AsS2 (space group C2) / PET-OMat-S+D3(BJ) (machine-learned potential) / lowest optical phonon at the zone centre (negative if imaginary) 31.68 cm⁻¹
ScGeNO2 (space group Imma, no. 74) / PBEsol / mean electron effective mass 0.93 m_e